r2SCAN predicts that hexagonal MoP in P-6m2 (under biaxial strain of +2% in the (11-20) plane, other dimensions fixed) has an average nearest-neighbor distance of 2.484 Å, a smallest first-neighbour distance of phosphorus of 2.484 Å and a distance from phosphorus to the furthest atom in its first coordination sphere of 2.496 Å.
r2SCAN gives tetragonal NbSr2O4 in I4/mmm (fixed Ba2NbO4 cell) an average nearest-neighbor distance of 2.236 Å and a Sr-site bond length averaged over the 9 nearest neighbours of 2.840 Å.
r2SCAN predicts that hexagonal Al2ZnB6 in P6/mmm (fixed MgAl2B6 cell) has an average nearest-neighbor distance of 1.947 Å and a Zn-site bond length averaged over the 12 nearest neighbours of 2.408 Å.
r2SCAN predicts that tetragonal SnCaS2 in P4/mmm (under biaxial strain of +3% in the (001) plane, other dimensions fixed) has an average nearest-neighbor distance of 2.877 Å, a smallest first-neighbour distance of sulfur of 2.877 Å and a distance from sulfur to the furthest atom in its first coordination sphere of 2.966 Å.
r2SCAN gives Ba2InAuAs2 in P-6m2 (on the lattice of Ba2AgAuAs2) an average nearest-neighbor distance of 2.904 Å and an In-site bond length averaged over the 3 nearest neighbours of 2.655 Å.
HSE06 gives SnHg4Se5 in I-4 (on the lattice of SnCd4Se5) an average nearest-neighbor distance of 2.686 Å and a Hg-site bond length averaged over the 4 nearest neighbours of 2.676 Å.
r2SCAN gives B1 ZnO (strained +1.8% in shear between [110] and [001]) an average nearest-neighbor distance of 2.139 Å, a smallest first-neighbour distance of zinc of 2.139 Å and a distance from zinc to the furthest atom in its first coordination sphere of 2.139 Å.
r2SCAN gives trigonal PbGe4C in P3m1 (fixed SnGe4C cell) an average nearest-neighbor distance of 2.268 Å and a Pb-site bond length averaged over the 4 nearest neighbours of 2.626 Å.